Calculated properties

## ZrAlLaO5 in C2
DFT (r2SCAN) results
magnetic moment: 0.00 μB per atom

## Ni2NbZr3 in Fd-3m
DFT (r2SCAN) results
magnetic moment: 0.00 μB per atom

## Pd2SnBi2 in Pnma
r²SCAN+rVV10 results
magnetic moment: 0.00 μB per atom

## Mo2AlFeNa2O10 in P-6m2
r²SCAN+U results
magnetic moment: 0.00 μB per atom

## FeMoO3 in P-1
r²SCAN+U results
remark: the magnetic order is undecided
magnetic moment: 0.00 μB per atom

## BaSe2S in P-421m
r²SCAN+rVV10 results
magnetic moment: 0.00 μB per atom

## Ni3CoFe2B3 in Fmmm
DFT (r2SCAN) results
remark: the magnetic order is undecided
magnetic moment: 0.71 μB per atom

## HgLu2SiO6 in C2/c
r²SCAN+rVV10 results
magnetic moment: 0.00 μB per atom

## Mo3Er in P21/m
DFT (r2SCAN) results
remark: 4f moments left out
magnetic moment: 0.01 μB per atom

## AlSnTaO6 in Pnc2
r²SCAN+rVV10 results
magnetic moment: 0.00 μB per atom

## BaK3Cl5 in Pmm2
DFT (r2SCAN) results
magnetic moment: 0.00 μB per atom

## AlTa3N6 in I41/amd
DFT (r2SCAN) results
magnetic moment: 0.00 μB per atom